{"compound": "willemite-II Si3N4", "space_group": "I-43d", "method": "PET-OMat-S (machine-learned potential)", "structural energy difference relative to the P63/m form [meV/atom]": 95.31}